Computed values

RPA@r²SCAN predicts that Mg2Au2AlGa (P-4m2) has an energy of mixing from MgAuGa and MgAuAl in the F-43m structure of 2.793 meV/atom.